Calculated properties

Within OFR2, the indium aluminum antimonide In$_2$AlSb$_3$ (space group I4/mmm) ([110] axis strained uniaxially by -1.5%) is found to have a DOS within ~0.2 eV of E$_F$ of 0.586 states/eV per atom.
B$_5$NPAs$_3$ (space group Imm2) was studied in MACE-MPA-0 (machine-learned potential), where its formation energy from the elements equals 0.0 eV/atom.
the Ti-Fe-Au compound Ti$_4$FeAu$_3$ (space group P4/mmm) (-1.5% equibiaxial strain in (110)) was studied in TM, where its DOS within ~0.2 eV of E$_F$ equals 1.126 states/eV per atom.
the tungsten vanadium chromium nitride W$_3$VCrN$_5$ (space group R3m) (pressurized to 4.5 GPa) was studied in DFT-PBEsol (remark: not the ground state), where its a equals 2.828 Å, its c lattice constant equals 40.27 Å, its ρ equals 12.94 g/cm3, its nearest-neighbor distance averaged over all atoms equals 2.086 Å, its minimum distance from V to its nearest neighbors equals 2.040 Å and its maximum distance from V to its first-shell neighbors equals 2.057 Å.
the Ir-Ag compound IrAg$_6$ (space group I4/mmm) was studied in PET-OMat-S (machine-learned potential), where its frequency of the lowest Γ-point optical mode (negative values denote imaginary frequencies) equals 37.63 cm⁻¹.
BaCuPS$_4$ (space group I$\bar{4}$) was studied in r2SCAN0, where its mean atomic volume equals 26 Å^3/atom.
Within v2-sregTM, V5RhIn2 (space group P-4m2) is found to have a DOS within ~0.2 eV of E$_F$ of 0.712 states/eV per atom.
C$_6$H$_2$B$_2$Cl$_2$O$_4$ (space group P$\bar{1}$) was studied in DD-r2SCANH, where its calculated band-gap energy equals 6.1 eV.
RhRu7 (space group Fm-3m) was studied in r2SCAN-L, where its DOS within ~0.2 eV of E$_F$ equals 1.039 states/eV per atom.
Within MS-PBEl, the cadmium zinc sulfide Cd$_3$Zn$_2$S$_5$ (space group I$\bar{4}$m2) is found to have a formation energy from the elements of -0.6 eV/atom.
Within DFT-r2SCAN, the Pt-In compound PtIn$_7$ (space group Fm$\bar{3}$m) is found to have a DOS within ~0.2 eV of E$_F$ of 0.477 states/eV per atom.
Within OFR2, the molybdenum tungsten platinum silicide MoWPt$_4$Si$_6$ (space group Pm) (-2% equibiaxial strain in (001)) is found to have a calculated band-gap energy of 0.0 eV.
the lanthanum vanadium antimonide La$_3$VSb$_5$ (space group P6$_3$/mcm) was studied in DFT-r2SCAN, where its electron spin polarization in an energy window around E$_F$ equals 38.09 % and its maximum spin magnetic moment on a single atom equals 2.039 μ_B.
Mg$_2$SiO$_4$ (space group P$\bar{3}$m1) was studied in DFT-HSE06, where its calculated band-gap energy equals 6.6 eV. Experiment gives Mg2SiO4 (forsterite, Pnma) a band gap of 8.8 eV.
Within DFT-HSE06, the lithium aluminum sulfide LiAlS$_2$ (space group I$\bar{4}$2d) is found to have a formation energy from the elements of -1.4 eV/atom.
Within DFT-r2SCAN, the Mn-Pt-Cu compound Mn$_3$Pt$_{12}$Cu (space group P4/mmm) is found to have a net spin moment of 0.8 μB/atom.